Simulation summary

Formula; System; Functional; Remark; Result
*Al(C₂H₅)₂F → *Al(C₂H₅)F + *C₂H₅ on the Al-terminated (100) facet of NiAl; -; RPBE//rev-vdW-DF2; "no saddle, as the path falls straight to the products; the top lies below the separated reactants or products"; "energy of the proposed path's top above the adsorbed reactant -0.03 eV; energy of the proposed path's top relative to the gas-phase reactant -1.12 eV"
Cl-transfer step from adsorbed BCl₂ to the Rh(100) surface, BCl₂* → BCl* + Cl*; -; optB88-vdW//rev-vdW-DF2; "the same calculation in rev-vdW-DF2 missed its lab check; no saddle was found on the path"; energy of the proposed path's top above the adsorbed reactant 0.21 eV
reaction AlH(CH3)2* → AlH(CH3)* + CH3* on Al-terminated γ-TiAl(110) precovered with 7.3 I per nm²; surface cell area 1.37 nm²; optB88-vdW//rev-vdW-DF2; "the same calculation in rev-vdW-DF2 missed its lab check on clean surfaces' barriers; the surface itself rearranges; the layer rearranges into a lower form than its reference; an adsorbed state may be short-lived; the layer has a lower arrangement that the search missed; the barrier may be too high, as the path starts above the reactants' lowest state; counts from the reactant's rearranged layer; the top may be too high, as its layer is in a higher form than the reactant's; the search may have missed a lower arrangement of the layer; may include a further rebuilding of the surface; no saddle was found on the path"; energy of the proposed path's top above the adsorbed reactant 1.46 eV
BH₂OC(CH₃)(CHC(CH₃)(O))* → BHOC(CH₃)(CHC(CH₃)(O))* + H* on Ir(100); -; RPBE//rev-vdW-DF2; "a bond is so stretched that an adsorbate may be little more than its pieces; a lower, chelated state may have been missed; no saddle was found on the path"; energy of the proposed path's top above the adsorbed reactant 0.00 eV